Calculated properties

## clean RuAl(110) surface, surface Ru atom (bonded to 6 Al and 4 Ru, and to S of the adsorbate; 0.2 Å above the adsorbate-free surface's top heavy atom; one of 2 alike) beside reacted SF4 (split into FS (on Ru), F (on Al) and 2 × F (on Al and Ru)), coverage 1.00 per nm²
r2SCAN ΔSCF on r2SCAN+rVV10 geometries results
remark: its lab check passed, but had no case like this; other products may be lower
core-level Ru 3d5/2 binding-energy shift (relative to the substrate's own line): 0.42 eV
initial-state part of the Ru 3d5/2 shift (relative to the substrate's own line): 0.48 eV
final-state (screening) part of the Ru 3d5/2 shift (relative to the substrate's own line): -0.06 eV